With harmonic transition-state theory on rev-vdW-DF2, we obtain for the reaction CH3CH2I* → CH2CH2I* + H* on Ru(0001) precovered with 9.8 O per nm² (1.02 nm² cell) (remark: this method missed its lab check on clean surfaces' barriers; the barrier may be too high, as the path starts above the reactants' lowest state) a log10(k$_{f}$/s⁻¹) at 200 °C of 0.3, a log10(k$_{f}$/s⁻¹) at 300 °C of 2.3, a log10(k$_{f}$/s⁻¹) at 400 °C of 3.7 and a log10 of the backward rate constant in site⁻¹ s⁻¹ at 300 °C and unit coverages of 8.7.
With harmonic transition-state theory on RPBE//rev-vdW-DF2, we obtain for the reaction Rh(CH3)(CO)2* → Rh(CO)2* + CH3* on Rh(100) a log10(k$_{f}$/s⁻¹) at 200 °C of 12.3, a log10(k$_{f}$/s⁻¹) at 300 °C of 12.4, a log10(k$_{f}$/s⁻¹) at 400 °C of 12.5 and a log10 of the backward rate constant in site⁻¹ s⁻¹ at 300 °C and unit coverages of 9.9.